compound, symmetry, theory, energy of formation [eV/atom]
Zr10CuAuSn6, P-31m, PBE, -0.57
In6AsSb5, P3m1, PBEsol, -0.08
ordered In0.5Ga0.5Se, R3m, PBE+D3(BJ), -0.49
CsTlPb2Br6, Pmn21, AM05, -1.24